{"formula": "Cd2MgO3SZn", "sg": "No. 6", "xc": "GGA-PBE", "average nearest-neighbor distance around O (CN = 2) [Å]": 2.042, "average nearest-neighbor distance around S (CN = 2) [Å]": 2.368}
{"formula": "Ge2N4OSSi2", "sg": "No. 8", "xc": "GGA-PBE", "average nearest-neighbor distance around O (CN = 2) [Å]": 1.664, "average nearest-neighbor distance around S (CN = 2) [Å]": 2.192}